formula	case	theory	result
BiBr₃ crystal	sheet structure in C2/m, primitive cell of 2 formula units	rev-vdW-DF2	calculated density 5.225 g cm⁻³; lattice parameter along the unique axis 12.389 Å; lowest Γ-point optical phonon wavenumber 32 cm⁻¹
solid Cr(C9H21OSi)4 (C9H21OSi has SMILES CC(C)(C)[Si](C)([O-])C(C)(C)C)	disordered molecular crystal modeled as ordered, space group C2/c, 2 formula units in the primitive cell	rev-vdW-DF2	calculated density 1.117 g cm⁻³; lattice parameter along the unique axis 10.826 Å